DFT results

We ran vdW-DF3-opt1 on Pb6Sn2Se3Te5 in Amm2 and found that its calculated HOMO-LUMO energy gap ΔE_HL is 0.057 eV.
We ran HSE06+D3(BJ) on BiSb2Te3 in P-3m1 and found that its calculated HOMO-LUMO energy gap ΔE_HL is 0.026 eV.
When germanium on the copper site in chalcopyrite CuBS2 (1-in-8 replacement) is calculated with SOGGA11, the calculated HOMO-LUMO energy gap ΔE_HL is 0.000 eV.
When stannite Cu2CdSnSe4 in I-42m is calculated with HISS, the calculated HOMO-LUMO energy gap ΔE_HL is 1.217 eV.
We ran HSE06+D3(BJ) on a neutral I vacancy in ZrI3 in P-31m (24-atom cell) (remark: doubtful: a missing or small moment may come from starting with too little spin, or none) and found that its calculated HOMO-LUMO energy gap ΔE_HL is 0.000 eV.
When gold on the zinc site in hexagonal zinc metatitanate (1-in-8 replacement) is calculated with DFT-HSE06, the calculated HOMO-LUMO energy gap ΔE_HL is 1.893 eV, the net spin magnetic moment per cell is 1 μB and the largest local spin magnetic moment μ_spin is 0.546 μB.
When tin on the antimony site in Ba3Sb2P in P-62m (25% Sn substitution) is calculated with DFT-HSE06 (remark: doubtful: the run may have ended in a false, metastable or unconverged electronic or spin state), the calculated HOMO-LUMO energy gap ΔE_HL is 0.000 eV.
When Bi substituting for Cu in delafossite CuAlO2 in R-3m (1 in 13) is calculated with vdW-DF-cx, the calculated HOMO-LUMO energy gap ΔE_HL is 0.112 eV.
We ran DD-r2SCANH on antimony on the niobium site in Li2NbO3 in C2/m (1-in-6 replacement) and found that its calculated HOMO-LUMO energy gap ΔE_HL is 2.462 eV.
We ran PBEsol+D3 on a neutral In-on-As antisite (site 1 of 5) in In2Ga5P2As5 in Cm (42-atom cell) and found that its calculated HOMO-LUMO energy gap ΔE_HL is 0.000 eV.
We ran DFT-HSE06 on ruthenium on the zirconium site (8-fold site) in Zr3GeO8 in I-42m (1-in-6 replacement) and found that its calculated HOMO-LUMO energy gap ΔE_HL is 2.410 eV.
We ran DSH on a neutral native tin interstitial in BaVSnF6 in P1 (supercell size: 27 atoms) and found that its calculated HOMO-LUMO energy gap ΔE_HL is 2.330 eV, its net spin magnetic moment per cell is 9 μB and its largest local spin magnetic moment μ_spin is 2.338 μB.
We ran HISS on a neutral native arsenic interstitial in Ga8P3As5 in P2 (supercell size: 32 atoms) and found that its calculated HOMO-LUMO energy gap ΔE_HL is 0.713 eV, its net spin magnetic moment per cell is 1 μB and its largest local spin magnetic moment μ_spin is 0.180 μB.
When In2PAs in Pca2_1 is calculated with DFT-HSE06, the calculated HOMO-LUMO energy gap ΔE_HL is 0.099 eV.
When a neutral O vacancy in K3WO3F3 in R3 (30-atom cell) is calculated with DD-r2SCANH, the calculated HOMO-LUMO energy gap ΔE_HL is 4.704 eV.
We ran DFT-r2SCAN on a neutral Re vacancy in Sr2CoReO6 in P21/c (40-atom cell) (remark: not the ground state) and found that its calculated HOMO-LUMO energy gap ΔE_HL is 0.067 eV.
We ran DFT-HSE06 on fluorine on the oxygen site (2-fold site) in GdSeO3Cl in Pnma (1-in-12 replacement) and found that its calculated HOMO-LUMO energy gap ΔE_HL is 2.319 eV, its net spin magnetic moment per cell is 27 μB and its largest local spin magnetic moment μ_spin is 6.931 μB.
We ran HSE12 on antimony on the mercury site in Mg2CdHgSe4 in P1 (1-in-4 replacement) and found that its calculated HOMO-LUMO energy gap ΔE_HL is 1.427 eV, its net spin magnetic moment per cell is 1 μB and its largest local spin magnetic moment μ_spin is 0.514 μB.
When vanadium on the germanium site in germanium dioxide in I4/m (8.33% V substitution) is calculated with r2SCAN50, the calculated HOMO-LUMO energy gap ΔE_HL is 7.364 eV, the net spin magnetic moment per cell is 1 μB and the largest local spin magnetic moment μ_spin is 0.873 μB.
We ran rev-vdW-DF2 on neutral antisite tellurium on the mercury sublattice (site 3 of 5) in CdHg5Se2Te4 in Cm (supercell size: 36 atoms) and found that its calculated HOMO-LUMO energy gap ΔE_HL is 0.000 eV.
We ran DFT-HSE06 on a neutral oxygen-site vacancy in BaOsTeO6 in P312 (supercell size: 27 atoms) and found that its calculated HOMO-LUMO energy gap ΔE_HL is 0.847 eV, its net spin magnetic moment per cell is 4 μB and its largest local spin magnetic moment μ_spin is 1.999 μB.
When silicon on the sulfur site in tetradymite Bi2Te2S (25% Si substitution) is calculated with DFT (LDA), the calculated HOMO-LUMO energy gap ΔE_HL is 0.000 eV.
We ran DFT-PBEsol on In6P2AsSb3 in Pmm2 and found that its calculated HOMO-LUMO energy gap ΔE_HL is 0.000 eV.
We ran HISS on Cu substituting for Si (site 5 of 5) in SiC in P3m1 (1 in 35) and found that its calculated HOMO-LUMO energy gap ΔE_HL is 1.648 eV, its net spin magnetic moment per cell is 3 μB and its largest local spin magnetic moment μ_spin is 0.524 μB.